When tetragonal indium gallium phosphide In2GaP3 in No. 119 is calculated with SevenNet-0 (machine-learned potential) (remark: without LO-TO splitting), the highest Γ-point phonon frequency is 324 1/cm.
We ran PBEsol on rhombohedral silver antimony disulfide in No. 160 and found that its hole conductivity effective mass (directional harmonic mean) is 0.585 m_0, its G_VRH is 15.50 GPa, its VRH Young's modulus is 43.09 GPa, its stiffness matrix element C11 is 81.18 GPa and its stiffness matrix element C12 is 42.24 GPa.
When tetragonal intermetallic PtCu3 in No. 123 (at the lattice parameters of CoCu3) is calculated with PBE, the electronic DOS in a window of about ±0.2 eV centered on the Fermi energy is 0.421 states/eV per atom and the Fermi-surface average of vF is 7.111 10⁵ m/s.
We ran PET-OMat-S (machine-learned potential) on HfZr3O8 in P-42m (-3% biaxial strain in the (110) plane, other dimensions held) and found that its energy relative to the unstrained structure is 26.10 meV per atom and its mean biaxial stress (tension positive) is -13.07 GPa.
When triclinic YTaBr7Cl in No. 1 (ε_biax = -2.4% in the (100) plane) is calculated with LDA, the hole conductivity effective mass (directional harmonic mean) is 1.562 m_0, the energy relative to the unstrained structure is -1.478 meV per atom and the mean biaxial stress (tension positive) is -0.085 GPa.
When tetragonal lithium tetrathioantimonate in No. 121 is calculated with PBEsol, the volume is 21.4 A^3/atom.
When orthorhombic tantalum tungsten oxide TaW2O8 in No. 65 is calculated with PBE, the theoretical density is 8.589 g/cm^3, the nearest-neighbor distance averaged over all atoms is 1.950 Å, the unit-cell edge length a is 6.503 Å, the b is 10.47 Å, the length of lattice vector c is 3.841 Å and the mean distance between the tantalum site and the 6 closest atoms is 1.971 Å.
We ran PBEsol on orthorhombic intermetallic NiCu2Al5 in No. 25 and found that its electronic DOS in a window of about ±0.2 eV centered on the Fermi energy is 0.384 states/eV per atom.
When Nb2CrN3 in Immm (at 3 GPa) is calculated with PBEsol, the unit-cell edge length a is 3.034 Å, the b is 4.275 Å, the length of lattice vector c is 9.067 Å, the theoretical density is 7.902 g/cm^3, the nearest-neighbor distance averaged over all atoms is 2.093 Å and the mean distance between the chromium site and the 6 closest atoms is 2.075 Å.
We ran r2SCAN on monoclinic ZrSnGe4Si2O16 in No. 8 and found that its hole conductivity effective mass (directional harmonic mean) is 1.483 m_0.
We ran PBE+D3(BJ) on Li2InSb in P4/mmm (+0.8% biaxial strain in the (001) plane) and found that its electronic DOS in a window of about ±0.2 eV centered on the Fermi energy is 0.283 states/eV per atom and its Fermi-surface average of vF is 10.07 10⁵ m/s.
When monoclinic GeSiN2O in No. 8 (ε_biax = -0.75% in the (001) plane) is calculated with CHGNet 0.3.0 (machine-learned potential), the volume is 12.9 A^3/atom.
When AuCu3-type LuGa3 is calculated with r2SCAN (remark: without LO-TO splitting), the highest Γ-point phonon frequency is 186 1/cm.
When monoclinic lanthanum lutetium aluminum oxide La2LuAlO6 in No. 12 (uniaxially strained by +1.6% along [001], zero transverse strain) is calculated with PBE+D3, the electron effective mass m* is 0.88 m_0.
When tetragonal tin niobium titanium oxide Sn2NbTiO6 in No. 107 is calculated with LDA, the electronic DOS in a window of about ±0.2 eV centered on the Fermi energy is 0.253 states/eV per atom.
When Sc5InN6 in Cmmm is calculated with MACE-MPA-0 (machine-learned potential), the lowest optical-branch frequency at the BZ center (negative for an imaginary mode) is 152.3 1/cm.